Computed values

## Li2CeMoN4 (space group I-42m)
r2SCAN meta-GGA results
D_calc: 5.37 g/cm^3
cohesive energy: 4.95 eV atom⁻¹

## Li3CuGeS4 (space group P-42m)
rev-vdW-DF2 results
D_calc: 2.98 g/cm^3
formation energy with respect to competing phases: 120 meV atom⁻¹

## CaCdH (space group Cmcm)
r2SCAN meta-GGA results
D_calc: 4.14 g/cm^3
cohesive energy: 2.24 eV atom⁻¹
D(EF): 0.346 per eV per atom

## KAg3O4 (space group Pm-3n)
r2SCAN meta-GGA results
D_calc: 6.62 g/cm^3
formation energy with respect to competing phases: 20 meV atom⁻¹
cohesive energy: 3.05 eV atom⁻¹
D(EF): 0.39 per eV per atom